Computed values

SevenNet-l3i5 (machine-learned potential) predicts that yttrium indium sulfide (YInS2) (R-3m, rhombohedral) has a formation energy of -1.39 eV/atom.